Calculations on a neutral native gallium interstitial in La8AgGa2 in #2 (33-atom cell, μ_i = μ_i(pure element)) with HSE06 (remark: doubtful: it includes the strain energy of another functional's geometry) yield a defect formation energy of -0.38 eV.